crystal & symmetry & system & functional & remark & result \\
\hline
rhombohedral AgAl & R$\bar{3}$m, no. 166 & (11$\bar{2}$0) face, film thickness 8.8 Å & optB88-vdW & - & density of states within about 0.2 eV of the Fermi energy 0.389 states/eV per atom \\
L12 ZrIr$_3$ & - & (111) face, film thickness 4.6 Å & r2SCAN & - & density of states within about 0.2 eV of the Fermi energy 0.649 states/eV per atom \\
orthorhombic HfZr$_2$Ni$_3$Al$_3$ & Amm2, no. 38 & (010) face, film thickness 17.7 Å & PBE & - & density of states within about 0.2 eV of the Fermi energy 0.591 states/eV per atom \\
rhombohedral InAlAsSb & R3m, no. 160 & - & WC & - & density of states within about 0.2 eV of the Fermi energy 0.470 states/eV per atom \\
HfZrSe2Te2 & Pm & sheet, 1 layer & rev-vdW-DF2 & - & density of states within about 0.2 eV of the Fermi energy 0.204 states/eV per atom \\
body-centered cubic K & - & (110) face, film thickness 7.5 Å & r2SCAN & - & density of states within about 0.2 eV of the Fermi energy 0.839 states/eV per atom \\
MoGeSi & I4mm & - & PBEsol & - & density of states within about 0.2 eV of the Fermi energy 0.126 states/eV per atom; polycrystalline shear modulus in the Voigt-Reuss-Hill approximation 167.6 GPa; polycrystalline Young's modulus (Hill) 392.5 GPa; elastic stiffness c11 378.1 GPa; elastic stiffness c12 113.8 GPa; elastic stiffness c13 93.66 GPa \\
h-TiAl$_2$ & - & (100) face, film thickness 7.8 Å & r2SCAN & - & density of states within about 0.2 eV of the Fermi energy 0.667 states/eV per atom \\
hcp Ag & P6$_3$/mmc, no. 194 & (11$\bar{2}$0) face, film thickness 7.3 Å & SCC-DFTB (tight binding) & - & density of states within about 0.2 eV of the Fermi energy 0.311 states/eV per atom \\
RhCoAl2 & P4/mmm & (110) surface, 8.3 Å film & WC & - & density of states within about 0.2 eV of the Fermi energy 0.521 states/eV per atom; degree of spin polarisation around E$_F$ -18.33 %; largest on-site spin moment 0.427 μB \\
hexagonal Pt$_2$Si$_3$ & P6$_3$/mmc, no. 194 & (0001) face, film thickness 18.1 Å & PBEsol & - & density of states within about 0.2 eV of the Fermi energy 0.305 states/eV per atom \\
CoGa & - & (110) surface slab, thickness ~12 Å, Ti replacing the outermost Ga atoms & PBE & - & density of states within about 0.2 eV of the Fermi energy 0.844 states/eV per atom \\
rhombohedral TiTaCN & R3m, no. 160 & (11$\bar{2}$0) face, film thickness 4.6 Å & PBE & doubtful & density of states within about 0.2 eV of the Fermi energy 0.462 states/eV per atom \\
cubic Ni$_2$AuSn & Fm$\bar{3}$m, no. 225 & (110) face, film thickness 6.6 Å & PBE & - & density of states within about 0.2 eV of the Fermi energy 0.761 states/eV per atom \\
B19 TiAu & - & (110) face, film thickness 7.3 Å & PBEsol & - & density of states within about 0.2 eV of the Fermi energy 1.075 states/eV per atom; degree of spin polarisation around E$_F$ 25.82 %; largest on-site spin moment 0.694 μB \\
TaNi2 & I4/mmm & (110) surface, 11.2 Å film & PBE & - & density of states within about 0.2 eV of the Fermi energy 0.583 states/eV per atom \\
rocksalt NbC & - & (001) face, film thickness 4.5 Å & PW91 & - & density of states within about 0.2 eV of the Fermi energy 0.378 states/eV per atom \\
trigonal PtCuAl$_3$ & P3m1, no. 156 & (11$\bar{2}$0) face, film thickness 8.5 Å & PBE & - & density of states within about 0.2 eV of the Fermi energy 0.294 states/eV per atom \\
hexagonal Ge$_3$C & P$\bar{6}$m2, no. 187 & (11$\bar{2}$0) face, film thickness 9.0 Å & LDA & - & density of states within about 0.2 eV of the Fermi energy 0.140 states/eV per atom \\
orthorhombic CoNiCuAl$_3$ & Amm2, no. 38 & (010) face, film thickness 6.1 Å & vdW-DF-cx & - & density of states within about 0.2 eV of the Fermi energy 0.478 states/eV per atom \\
hexagonal TiTaSi$_2$ & P$\bar{6}$m2, no. 187 & (010) face, film thickness 4.4 Å & PBEsol & - & density of states within about 0.2 eV of the Fermi energy 0.962 states/eV per atom \\
TiFeSb & F-43m & - & PBEsol & - & density of states within about 0.2 eV of the Fermi energy 1.157 states/eV per atom; average v$_F$ 1.854 10⁵ m/s; degree of spin polarisation around E$_F$ -65.55 %; largest on-site spin moment 0.933 μB \\
trigonal CaAl$_2$Si$_2$ & P$\bar{3}$m1, no. 164 & - & r2SCAN & - & density of states within about 0.2 eV of the Fermi energy 0.091 states/eV per atom \\
tetragonal Cd$_2$SSe & P4/mmm, no. 123 & (110) face, film thickness 8.2 Å & RPBE & - & density of states within about 0.2 eV of the Fermi energy 0.090 states/eV per atom \\
rocksalt ZrN & - & - & BLYP & - & density of states within about 0.2 eV of the Fermi energy 0.342 states/eV per atom; average v$_F$ 9.960 10⁵ m/s \\
bcc Mo & - & - & PBE+rVV10L & - & density of states within about 0.2 eV of the Fermi energy 0.623 states/eV per atom; average v$_F$ 7.864 10⁵ m/s \\
SnCu & - & (10-10) film, about 7 Å thick & PW91 & doubtful & density of states within about 0.2 eV of the Fermi energy 0.479 states/eV per atom \\
tistarite (Ti$_2$O$_3$) & - & (0001) face, film thickness 4.7 Å & AM05 & - & density of states within about 0.2 eV of the Fermi energy 0.622 states/eV per atom \\
Au & I4/mmm & (001) surface, 10.1 Å film & PBE & doubtful & density of states within about 0.2 eV of the Fermi energy 0.244 states/eV per atom \\
IrNiSi$_2$ & - & (010) surface slab, ≈12-Å-thick layer with the outermost Ir substituted by Pd, indices in the ordered crystal's lattice basis & r²SCAN+rVV10 & - & density of states within about 0.2 eV of the Fermi energy 0.351 states/eV per atom \\
TiH2 & - & (101) film, about 8 Å thick, with O for the outermost H & LDA (VWN) & doubtful & density of states within about 0.2 eV of the Fermi energy 0.338 states/eV per atom \\
rhombohedral CuAl & R$\bar{3}$m, no. 166 & (11$\bar{2}$0) face, film thickness 5.5 Å & r2SCAN & doubtful & density of states within about 0.2 eV of the Fermi energy 0.416 states/eV per atom \\